Computed values

formula & symmetry & theory & lattice constant a [Å] & lattice constant c [Å] & density [g/cm³] & mean distance to the nearest neighbour [Å] & shortest distance between two atoms [Å] \\
\hline
tetragonal Nb$_3$Ti$_4$ & I4/mmm, no. 139 & DFT-r2SCAN & 3.300 & 22.50 & 6.375 & 2.803 & 2.780 \\